DFT results

NbO2 (niobium oxide) in P2_1/c, (100) surface by r2SCAN+rVV10 -> surface energy per unit area 1.36 J m-2
intermetallic Hf5MoAl2 in R-3m by r²SCAN -> magnetic moment per atom 0.00 μ_B/atom